formula, symmetry, system, theory, remark, result
aqueous Si–N bond cleavage in Si(NH₂)₂F-N(SiH₃)₂ (Si3N4 cluster model) by H2O with the assistance of NH₃, -, "1 M etchant, 3 more waters treated explicitly, associative channel", LC-ωPBE-D3(BJ)/SMD//B3LYP-D4, this method missed its lab check, "Gibbs energy of the fifth transition state relative to the separated reactants (Si-O forms, 25 °C) 44.6 kJ/mol; Gibbs energy of the fifth intermediate relative to the separated reactants (adduct, 25 °C) -37.5 kJ/mol; Gibbs energy of the sixth intermediate relative to the separated reactants (adduct, 25 °C) 26.0 kJ/mol; Gibbs energy of the seventh transition state relative to the separated reactants (H transfer, 25 °C) 34.1 kJ/mol; Gibbs energy of the seventh intermediate relative to the separated reactants (adduct, 25 °C) 24.9 kJ/mol; Gibbs energy of the eighth transition state relative to the separated reactants (Si-N breaks, 25 °C) 30.6 kJ/mol"
gas-phase reaction GeCl₃OH + H₂O → GeCl₂(OH)₂ + HCl, -, -, transition-state theory with Eckart tunneling on ωB97M-V//ωB97X-D3(BJ), this method missed its lab check on rates, "log10 of the reaction probability per collision (100 °C, high-pressure limit) -14.9; log10 of the reaction probability per collision (200 °C, high-pressure limit) -12.9; log10 of the reaction probability per collision (300 °C, high-pressure limit) -11.5; log10 of the reaction probability per collision (400 °C, high-pressure limit) -10.5"
"AlN(0001), with OH on three in four of the top Al atoms and H2O on the rest, after adsorbing 2.0 HCl per nm²", -, 1.00 nm² cell, r²SCAN+rVV10, "a rebuilt layer, which a real surface needn't reach; the polar slab has an unscreened field; the starting surface has a lower form", mean Bader charge before the modification (lifted surface Al bonded to 1 Cl of the added atoms) 2.52 e; mean Bader charge after the modification (lifted surface Al bonded to 1 Cl of the added atoms) 2.56 e
gaseous Zr(MeCp)Me, -, name: methyl(methylcyclopentadienyl)zirconium, G0W0@ωB97X-D3(BJ)//ωB97X-D3(BJ), not checked against measurements, "binding energy of occupied level 1 (counted from the highest, with levels of like energy grouped) 5.9 eV; binding energy of occupied level 2 (counted from the highest, with levels of like energy grouped) 6.3 eV; binding energy of occupied level 3 (counted from the highest, with levels of like energy grouped) 8.6 eV; binding energy of occupied level 4 (counted from the highest, with levels of like energy grouped) 9.0 eV; binding energy of occupied level 5 (counted from the highest, with levels of like energy grouped) 9.2 eV; binding energy of occupied level 6 (counted from the highest, with levels of like energy grouped) 12.7 eV"
F⁻/NH₄⁺ etching of the Si-H bond of the Si(GeH₃)₃-H cluster (model for SiGe) in water, -, "3 additional explicit water molecules, 1 M preassociated etchant, associative pathway", ωB97M-V/SMD//B3LYP-D4, this method missed its lab check, electronic energy of the reactant complex relative to the separated reactants -30.5 kJ/mol; electronic energy of the first transition state relative to the separated reactants (Si-F forms) 9.7 kJ/mol; electronic energy of the intermediate relative to the separated reactants (adduct) -6.5 kJ/mol; electronic energy of the second transition state relative to the separated reactants (Si-H breaks and H transfer) 64.3 kJ/mol; electronic energy of the product complex relative to the separated reactants -40.1 kJ/mol
HfB2, "P6/mmm, No. 191", zinc substitutional on boron, PBEsol on r²SCAN geometries, not checked against measurements; may not be converged with the cell's size, solution energy (against bulk Zn and bulk B) 3.13 eV
c-In₂O₃, -, "vanadium at the indium position, charge +1, spin 1/2, on the In site with 6 O at a mean 2.19 Å, about C2 symmetry, nucleus: In with 6 O at 2.11 to 2.26 Å, 3.83 Å from the atom with the most spin, mean of 2 alike", r²SCAN on HSE06 geometries, -, quadrupole coupling eQVzz/h of ¹¹⁵In -146 MHz; net spin on the atom (in its Voronoi cell) 0.001 electrons
amorphous In-Zn oxide (In:Zn = 1:1), -, "O atom (bonded to 2 In and 2 Zn; 2.49 Å from the defect) at an O vacancy with one H 3.4 Å away (charge -1; as H on metal; the missing O was bonded to 3 In and 1 Zn; the metals nearest to the vacant site are Zn at 1.6 Å, In at 1.9 Å, In at 1.9 Å, In at 2.8 Å and In at 3.4 Å)", HSE06 on r²SCAN geometries, "such values missed their lab check; a learned potential made the glass; it may ionize in a larger cell; metals trap two of the electrons, and in HSE06 such forms are almost never as stable as charge +1", quadrupole coupling C_Q of ¹⁷O 3.68 MHz
pristine platinum (111) substrate, -, "Si atom (in Cl2Si; bonded to 2 Cl, and to 3 Pt of the surface) of reacted Si2Cl6 (split into Cl3Si (on Pt), Cl2Si (on Pt) and Cl (on Pt)), coverage 0.94 × 10¹⁴ cm⁻²", r²SCAN ΔSCF on r²SCAN+rVV10 geometries, not checked against measurements; other products may be lower, "core-level Si 2p3/2 binding-energy shift (relative to Si bonded to 3 Cl and Si in gaseous Si2Cl6, after adding the adsorbate-free surface's work function) -2.67 eV; initial-state part of the Si 2p3/2 shift (relative to Si bonded to 3 Cl and Si in gaseous Si2Cl6, after adding the adsorbate-free surface's work function) -0.06 eV; final-state (screening) part of the Si 2p3/2 shift (relative to Si bonded to 3 Cl and Si in gaseous Si2Cl6, after adding the adsorbate-free surface's work function) -2.61 eV"
Si2N2O, Cmc21, "Ni on Si's site, charge -1, spin 3/2, about C1 symmetry", HSE06 hybrid DFT, -, net spin on all the N atoms 0.65 electrons; net spin on all the Ni atoms 2.07 electrons; net spin on all the O atoms 0.21 electrons; net spin on all the Si atoms 0.07 electrons
reaction Si2H6* + F* → SiH3SiH2* + HF* on Ru/Si-terminated CsCl-type RuSi(110) precovered with 12.3 F per nm², -, slab cell with a surface area of 0.97 nm², RPBE//rev-vdW-DF2, "the surface itself rearranges; the layer rearranges into a lower form than its reference; an adsorbed state may be short-lived; it may split as it lands; the layer has a lower arrangement that the search missed; may include a further rebuilding of the surface; only an estimate, as no saddle converged", activation barrier from the separately adsorbed reactants 2.03 eV
"OH/H-terminated GaN(10-10) (OH on every top Ga, H on every top N) with 6.1 OH nm⁻² exchanged for Br", -, "reaction OH(surface) + HBr(g) → Br(surface) + H2O(g), 0.99 nm² slab cell", RPBE//r²SCAN+rVV10, not checked against measurements, mean reaction energy (from zero up to this coverage) -0.25 eV; mean reaction energy (from 4.1 per nm² up to this coverage) 0.02 eV
MoSi2, I4/mmm, "cleavage through a sheet of As on Si sites in the (001) plane, C11b structure, 2.44 As per nm² or 1 per 4 primitive cells of the plane, neutral cell, cut between atomic planes 1.33 Å apart, with Si outermost on both sides", r2SCAN meta-GGA, not checked against measurements, change in the rigid work of separation per As atom (from the pure crystal's) -1.62 eV; peak traction (in rigid separation) 32.8 GPa; relative change in the peak traction (from the pure crystal's) -7.3 %
ordered Hf₀.₅Zr₀.₅O₂, Pc, "hafnium vacancy (V_Hf), total spin moment of 0 μB in the -2 charge state and 1 μB in the -3 charge state, with a metastable structure in the -3 charge state", DD-r²SCAN, one charge is never the lowest (negative U), transition level above valence band (-2/-3) 2.27 eV; transition level below conduction band (-2/-3) 4.06 eV
Si2H6 adsorbed on Si-terminated TaSi2(10-12) precovered with 7.9 CH3O per nm², -, 1.53 nm² cell, rev-vdW-DF2, the surface itself rearranges; the layer rearranges into a lower form than its reference; an adsorbed state may be short-lived; it may split as it lands; the layer has a lower arrangement that the search missed; the search may have missed a lower arrangement of the layer; may include a further rebuilding of the surface, longest Si-H bond length within the adsorbate 1.50 Å; Si-Si bond length within the adsorbate 2.35 Å
the aqueous cleavage of the Si-O bond of SiH2(OSiH3)-OSiH3 (a cluster model of hydrogen silsesquioxane) by H3PO4, -, "3 further explicit waters, etchant at 1 mol/L, associative path", r²SCAN-D4/SMD//B3LYP-D4, this method missed its lab check, Gibbs energy of the product complex relative to the separated reactants (25 °C) 23.4 kJ/mol
tantalum palladium telluride (Ta₄Pd₃Te₁₆), C2/m, "structure optimized with r2SCAN, axes chosen so that a > c > b", HSE06 + Boltzmann transport with a constant mean free path, "not checked against measurements; without dispersion, so weakly bound layers or chains may lie too far apart", "transverse orbital magnetoresistance Δρ/ρ (averaged over three axes, with field times mean free path at 100 T nm) 2.3 %; transverse orbital magnetoresistance Δρ/ρ (averaged over three axes, with field times mean free path at 1000 T nm) 63 %; longitudinal orbital magnetoresistance Δρ/ρ (averaged over three axes, with field times mean free path at 100 T nm) 1.6 %; longitudinal orbital magnetoresistance Δρ/ρ (averaged over three axes, with field times mean free path at 1000 T nm) 42 %"
Ru-Al compound Ru₂Al₃, I4/mmm, "iron diffusing by the vacancy mechanism, substitutional on the Ru site, paired with a Ru vacancy, chemical potentials limited by the elemental phases or spontaneous vacancy formation, competing compounds neglected", PBEsol on r²SCAN geometries, the same calculation in r2SCAN missed its lab check; an upper bound; diffusion in real samples may be far faster, activation energy of diffusion with equilibrium vacancies (Ru-rich) 5.37 eV; activation energy of diffusion with equilibrium vacancies (Al-rich) 3.69 eV
hydroxylated (0001) surface of wurtzite ZnO with 5.6 bridging OH groups per nm², -, "Sn atom (in ClHOSn; bonded to O and Cl, and to 2 O of the surface) of the adsorbed product of the step O-SnCl3* + H2O → O-SnCl2(OH)* + HCl (earlier: SnCl4 binds at O-H and loses Cl as HCl), coverage 0.92 × 10¹⁴ cm⁻²", r²SCAN ΔSCF on r²SCAN+rVV10 geometries, not checked against measurements; the slab has an unscreened polarization field; the product may have lower forms, initial-state part of the Sn 3d5/2 shift (relative to Sn bonded to 4 Cl in gaseous SnCl4) -3.79 eV
a-GaZnO (Ga:Zn = 5:1), -, "H atom (of a hydroxyl; nearest O at 0.973 and 2.38 Å; its O has Ga at 1.89 Å (which has 4 O), Ga at 1.89 Å (3 O)) at an O vacancy holding two H (charge +2; as one H on metal and a hydroxyl; the missing O was bonded to 3 Ga; nearest metals Ga at 1.8 Å, Ga at 2.0 Å, Ga at 2.2 Å, Ga at 3.1 Å and Zn at 3.6 Å)", HSE06 on r²SCAN geometries, "such values missed their lab check, which had only other elements; a learned potential made the glass", quadrupole coupling C_Q of ²H 0.275 MHz; field-gradient asymmetry η 0.10
Pd_6 on α-cristobalite SiO₂(101) with 4.9 F/nm², -, "lowest-energy structure found, unreacted with the surface", GGA-PBEsol, the same calculation in r2SCAN+rVV10 missed its lab check; an atom lies within the surface, binding energy per atom against isolated adatoms (positive if bound) 1.42 eV; energy to detach one atom as an isolated adatom 2.14 eV
(101) twin boundary of MnP-structure NiSi doped with C on an interstitial site, -, 1.01 nm² per solute atom, GGA-PBEsol, not checked against measurements; the fracture surfaces are metastable; may depend strongly on the coverage, Rice-Wang change in the work of separation per solute atom (negative if embrittling) (solute at its most stable site on either fracture surface) -1.18 eV
zinc-blende GaP, F-43m, "Ir on Ga's site, net spin 1 μB at charge +1 and 0 μB at charge 0", HISS, the spin is unsure, mass-weighted displacement ΔQ between the charge states (+1/0) 4.06 amu^½ Å; largest displacement of an atom between the charge states (+1/0) 0.18 Å
bare Ta(110), -, "surface Ta atom (bonded to H and 10 Ta, and to C of the adsorbate; level with the adsorbate-free surface's top heavy atom; one of 3 alike) beside reacted GaMe3 (split into CH3Ga (on Ta) and 2 × CH3 (on Ta)), coverage 0.81 per nm²", r²SCAN ΔSCF on r²SCAN+rVV10 geometries, "its lab check passed, but had no case like this; other products may be lower", "core-level Ta 4f7/2 binding energy (from the Fermi level, calibrated to one measured line) 22.06 eV; core-level Ta 4f7/2 binding-energy shift (relative to the substrate's own line) 0.50 eV; initial-state part of the Ta 4f7/2 shift (relative to the substrate's own line) 0.59 eV; final-state (screening) part of the Ta 4f7/2 shift (relative to the substrate's own line) -0.09 eV"